When 10 µm of 2H-C, doped to 1e16 cm⁻³ is calculated with PBE electron-phonon scattering with PBE bands corrected to HSE06, in an energy-diffusion equation, the electrons' drift velocity at breakdown is 1.49 10⁷ cm/s. When 0.5-µm-thick InP doped at 3×10¹⁶ cm⁻³ is calculated with PBE phonon scattering with HSE06-matched bands in an energy-diffusion equation, the electrons' drift velocity at breakdown is 0.538 10⁷ cm/s.